Simulation summary

[DFT (PBE)] WP2 (C2/m), (100)-oriented surface, t_film = 3.7 Å: density of states within about 0.2 eV of the Fermi level = 0.582 states/eV per atom